InGaZnO4 in the amorphous phase, O atom (bonded to 2 Ga and 2 Zn; to 1 Ga and 3 Zn without the defect; 3.64 Å from the defect) at interstitial H (charge -1; as a hydroxyl; nearest metals Zn at 2.4 Å, Ga at 2.5 Å, Ga at 2.5 Å, In at 2.7 Å and Zn at 3.2 Å) by DFT (r2SCAN) (remark: such values missed their lab check; a learned potential made the glass; metals trap two of the electrons, and in HSE06 such forms are almost never as stable as charge +1; includes a lasting rearrangement of the glass; the sign means little, as η is near 1) -> C_Q(¹⁷O) 3.29 MHz, asymmetry parameter of the nuclear quadrupole interaction 0.93